[a mean-field microkinetic model on rev-vdW-DF2 (worse than guessing on published processes)] thermal ALD of Ru on Ru(0001) from Ru(PhEt)(chd), then CH3CH2I, then H2, doses: 10 Pa for 2 s then 100 Pa for 10 s then 100 Pa for 10 s, with 5 s purges, PhEt: ethylbenzene, chd: 1,3-cyclohexadiene (remark: this model missed its lab check; the model has no sink for the precursor's carbon, so any that stays limits growth; by-products leave only because the model's crowding weakens their binding; self-limited growth, with solid C favoured): net Ru gain per ALD cycle at a substrate temperature of 400 °C = 0.39 atoms/nm²